Q: What does PBE+D3(BJ) give for a neutral H interstitial in TiS2 (P-3m1) (27-atom cell) (remark: doubtful)?
A: The density of states N(E) averaged over approximately EF ± 0.4 eV is 0.252 states/eV per atom.

Q: What does DFT (PBE) give for Au2CuSn3 intermetallic (P-31m, no. 162)?
A: The density of states N(E) averaged over approximately EF ± 0.4 eV is 0.375 states/eV per atom.